According to r2SCAN, rhombohedral cadmium zinc telluride (CdZnTe2) in R3m, #160 has a theoretical density of 5.646 g/cm3, an average nearest-neighbor distance ⟨dNN⟩ of 2.712 Å, a lattice parameter a of 4.470 Å, a lattice constant c of 44.17 Å and an avg. NN distance at the Te site (4 neighbors) of 2.747 Å.
According to r2SCAN, triclinic Ba3Cl2N4Sr in P1, #1 has a theoretical density of 4.585 g/cm3, an average nearest-neighbor distance ⟨dNN⟩ of 2.149 Å, a lattice parameter a of 4.247 Å, a b-axis length of 7.106 Å, a lattice constant c of 7.973 Å and an avg. NN distance at the Cl site (6 neighbors) of 3.269 Å.
At the r2SCAN level, tetragonal ZrIrAuZn intermetallic in I-4m2, #119 shows a theoretical density of 13.81 g/cm3, an average nearest-neighbor distance ⟨dNN⟩ of 2.834 Å, a lattice parameter a of 4.090 Å, a lattice constant c of 7.848 Å and an avg. NN distance at the Au site (12 neighbors) of 2.853 Å.
At the r2SCAN level, cubic TaIrSn intermetallic in F-43m, #216 shows a theoretical density of 13.72 g/cm3, an average nearest-neighbor distance ⟨dNN⟩ of 2.684 Å, a lattice parameter a of 6.198 Å and an avg. NN distance at the Sn site (4 neighbors) of 2.684 Å.